First-principles data

Compound  System  Theory  Remark  Anisotropic ¹⁸⁷Re hyperfine constant b (A∥ = a + 2b) [MHz]
alpha-Al₂O₃  Re atom occupying an Al lattice site, charge +2, spin 1, about C1 symmetry, nucleus: Re with 6 O at 1.88 to 2.00 Å, part of the defect and with the most spin  hybrid DFT (HSE06)  transition-metal guests' couplings missed their lab check; the orbital term is left out, and may be large  112